First-principles data

| Crystal | Symmetry | System | Theory | Remark | Result |
|---|---|---|---|---|---|
| KHC2O4 | P21/c | (10-2) surface, ending in K over HCO3, from the bulk band edges | DFT-HSE06 | - | valence band maximum below the vacuum level 7.06 eV |
| UOBr2 | Cm, monoclinic | - | r2SCAN+rVV10 | - | net magnetization 0.50 Bohr magnetons per atom |
| silver sesquioxide (Ag2O3) | Fdd2, orthorhombic | - | DFT-r2SCAN | - | dNN(Ag–O) 1.96 Å |
| Ra2B5O9I | Pnn2, orthorhombic | Be_B defect, 4c site (0.18, 0.3, 0.5) | r2SCAN with HSE06 band edges | further charges may be stable | zero-phonon line (ZPL) for electron capture at q = 0 3.61 eV; relaxation energy for electron capture in charge state 0 1.36 eV; mean phonon energy ħω for electron capture at q = 0 96 meV; classical barrier for electron capture by multiphonon emission at a center of charge 0 0.93 eV; luminescence peak if a centre of charge 0 captures an electron radiatively 2.25 eV; photoluminescence linewidth at 300 K for recombination of a conduction-band electron with the defect in charge state 0 0.87 eV |
| Hf6C5O | C2/m, monoclinic | - | DFT-r2SCAN | - | average volume per atom 12.4 Å^3/atom |
| 4H-carborundum | P63mc, hexagonal | nearest-neighbor F_C–N_i pair | DFT-HSE06 | F_C–N_i can rearrange into a lower defect; N_i can rearrange into a lower defect | pair binding energy (Fermi energy at mid-gap, > 0 is attractive) 4.04 eV; pair binding energy (Fermi energy at the conduction band edge, > 0 is attractive) 2.55 eV; pair binding energy (neutral defects, > 0 is attractive) 3.76 eV |
| Al3FeSi2 | Pbcn, orthorhombic | dilute solid solution of gallium | DFT-r2SCAN | it replaces Si | heat of solution ΔH_sol at the solubility limit 0.16 eV; solute-induced volume change 2.9 Å³ per solute atom |
| zinc blende boron monophosphide | - | Vac_B defect | r2SCAN with HSE06 band edges | further charges may be stable | ZPL for capture of a valence-band hole (initial charge state -1) 1.03 eV; dFC (hole capture, initial charge state -1) 0.09 eV; mean phonon energy ħω for hole capture at q = -1 77 meV; HR factor S, lower limit (h⁺ capture, charge state -1) 1.2; classical nonradiative hole-trapping barrier (defect charge -1 before capture) 2.39 eV; peak photon energy emitted if hole capture by the -1 charge state is radiative 0.94 eV |
| Ce3CI5(011) surface | P-1, triclinic | top layer I, then I, I, Ce, Ce and CeI | DFT-r2SCAN | - | magnetic moment within the atomic spheres of the uppermost Ce atoms 1.14 μB |
| lanthanum(III) oxide (La2O3) | - | diffusion of O-site N via O vacancies, hexagonal, +1 charge state | RPA+ on HSE06's orbitals | this method missed its lab check | energy barrier for diffusion within the (0 0 1) plane 0.87 eV |
| ZnCdS2(30-1) surface | Cm, monoclinic | top layer S, then Cd2Zn2S3, from the bulk band edges | DFT-HSE06 | - | valence band maximum below the vacuum level 6.63 eV |
| IGZO (ZnInGaO4) | R3m, rhombohedral | Fe_Ga defect | DFT-HSE06 | - | photoluminescence linewidth at 300 K for recombination of a conduction-band electron with the defect in charge state +1 0.69 eV |
| GaAlF6 | R-3 | interstitial F | DFT-HSE06 | - | trap level Et − Ev (1+/0) 1.12 eV; donor ionization energy (1+/0) 7.80 eV; acceptor ionization energy (0/1-) 4.16 eV; trap depth Ec − Et (0/1-) 4.77 eV |
| hafnium zirconate (HfZrO4) | Pc, monoclinic | nearest-neighbor Mg_Hf–Mg_Hf pair, ordered alloy | DFT-HSE06 | the host may rearrange around Mg_Hf–Mg_Hf(0); the host may rearrange around Mg_Hf–Mg_Hf(-2) | trap level Et − Ev (0/2-) 1.35 eV; trap depth Ec − Et (0/2-) 4.24 eV |
| bixbyite scandium(III) oxide | - | C_i defect, in the growth regime where the defect forms most readily | r2SCAN with HSE06 band edges | further charges may be stable | charge-state +4 formation energy (EF at the VB maximum) -5.53 eV; charge-state +3 formation energy (EF at the VB maximum) -2.76 eV; charge-state +1 formation energy (EF at the VB maximum) 2.41 eV; charge-state 0 formation energy (EF at the VB maximum) 6.06 eV |
| FeSi4P4 | P1 | P vacancy, site 1a at 0.76 0.64 0.56 | r2SCAN with HSE06 band edges | further charges may be stable | no. of unpaired electrons for defect charge +1 0.00; no. of unpaired electrons for defect charge 0 1; no. of unpaired electrons for defect charge -2 1 |
| V2CrGe | P42/mmc | (101) surface, ending in 2 V over VCr | DFT-r2SCAN | - | workfunction 4.48 eV |
| Rh4FeSi2(0001) surface | R-3m, rhombohedral | top layer Rh, then Si | DFT-r2SCAN | - | magnetic moment within the atomic spheres of the uppermost Rh atoms 0.39 μB; magnetic moment within the atomic spheres of the uppermost Fe atoms 3.31 μB |
| Cu2ZnSnSeS3 | P1 | Li on Zn's site | DFT-HSE06 | - | acceptor ionization energy (0/1-) 0.06 eV; trap depth Ec − Et (0/1-) 1.10 eV |
| DyRbS2 | R-3m, rhombohedral | Dy_i defect | r2SCAN+rVV10 with HSE06 band edges | - | number of unpaired electrons outside 4f shells in charge state +3 0.00; number of unpaired electrons outside 4f shells in charge state +2 1; number of unpaired electrons outside 4f shells in charge state +1 2; number of unpaired electrons outside 4f shells in charge state 0 3 |
| orthorhombic bismuth metasilicate | Cmc21, orthorhombic | Vac_Bi defect | r2SCAN with HSE06 band edges | further charges may be stable | zero-phonon line (ZPL) for electron capture at q = +1 2.71 eV; relaxation energy for electron capture in charge state +1 1.75 eV; mean phonon energy ħω for electron capture at q = +1 79 meV; classical barrier for electron capture by multiphonon emission at a center of charge +1 0.13 eV; luminescence peak if a centre of charge +1 captures an electron radiatively 0.96 eV; photoluminescence linewidth at 300 K for recombination of a conduction-band electron with the defect in charge state +1 0.92 eV |
| Sn8Ba13Si6As22 | I-42m, tetragonal | Vac_Sn defect | r2SCAN+rVV10 with HSE06 band edges | - | photoluminescence linewidth at 300 K for recombination of a conduction-band electron with the defect in charge state -1 0.22 eV |
| Cu2ZnSi0.25Ge0.75S4 | Pmn21 | random alloy | DFT-r2SCAN | - | mixing enthalpy ΔH_mix 0.6 meV/atom; Ω (regular solution model) 0.027 eV per shared site; density 4.32 g/cm3; relative volume of mixing ΔV_mix/V_Vegard 0.0 % |
| zinc telluride (ZnTe) | F-43m, cubic | nearest-neighbor Vac_Zn–H_i pair | DFT-HSE06 | - | pair binding energy (Fermi energy at the valence band edge, > 0 is attractive) 0.90 eV; pair binding energy (Fermi energy at mid-gap, > 0 is attractive) 1.48 eV; pair binding energy (neutral defects, > 0 is attractive) 2.50 eV |
| Ag4HgGe2S7 | Cc | Al on Ge's site, site 4a at 0.35 0.33 0.78, in the growth that favours it most | r2SCAN with HSE06 band edges | - | defect formation energy at mid-gap 0.30 eV |
| Pt5Ni3(100) surface | P4/mmm, tetragonal | top layer Ni2Pt2, then NiPt3 and, on the other side, top layer NiPt3, then Ni2Pt2 | DFT-r2SCAN | - | mean surface energy γ 2.18 J m-2; mean tensile surface stress averaged over in-plane directions 1.2 N/m |
| MoDyB4(211) surface | Pbam, orthorhombic | top layer MoDyB4, then MoDyB4 | DFT-r2SCAN | - | workfunction 4.04 eV |
| TaSnS2 | P63/mmc, hexagonal | - | DFT-r2SCAN | - | density of states at the Fermi level with spin-orbit coupling 0.31 per eV per atom |
| Ca5Bi3F | I4/mcm | C on Bi's site, site 8h at 0.34 0.84 0, in the growth that favours it most | r2SCAN+rVV10 with HSE06 band edges | - | defect formation energy at mid-gap 2.19 eV |
| rhombohedral SbI3 | R-3 | interstitial Sb, in equilibrium with the phases into which the crystal would decompose | r2SCAN+rVV10 with HSE06 band edges | further charges may be stable | defect formation energy at mid-gap 1.42 eV |
| Nb0.125Hf0.875O2 | P21/c, monoclinic | chemically disordered alloy | DFT-r2SCAN | - | mixing enthalpy ΔH_mix 10.0 meV/atom; Ω (regular solution model) 0.273 eV per shared site; total spin moment per atom 0.00 Bohr magnetons per atom; density 9.63 g/cm3; relative volume of mixing ΔV_mix/V_Vegard 0.3 % |
| YSr2SbO6(11-20) surface | R-3, rhombohedral | top layer O, then O and O | DFT-r2SCAN | - | occupied surface-state energy referenced to the valence band top 0.54 eV; surface LUMO depth below the bulk conduction band minimum 1.22 eV; direction-averaged surface stress (tensile positive) 0.6 N/m |